First-principles data

With HSE, we obtain for Ti6Zn2C (P4/mmm, #123) (remark: without LO-TO splitting) a highest optical phonon frequency at Γ of 729 cm-1.
Calculations on zincblende MgTe (-0.8% (001) biaxial strain) with GGA-PBEsol (remark: without LO-TO splitting) yield a highest optical phonon frequency at Γ of 242 cm-1. As measured, unstrained MgTe (phase not stated) has a zone-centre TO phonon of 235 cm⁻¹ (300 K, Raman spectroscopy).
Calculations on Ti3RhCo2 (P4/mmm, #123) with r²SCAN (remark: doubtful; without LO-TO splitting) yield a highest optical phonon frequency at Γ of 294 cm-1.
With GGA-PBEsol, we obtain for SnGeSe4 (C2, #5) (uniaxial [100] strain of -3%) (remark: without LO-TO splitting) a highest optical phonon frequency at Γ of 277 cm-1.